Ir-Mg compound Ir<sub>3</sub>Mg [Cmmm] | HSE12 | V/N: 14.2 Å³/atom
AsCl<sub>2</sub>Br [P1], at 8 GPa | rVV10 | V/N: 22.7 Å³/atom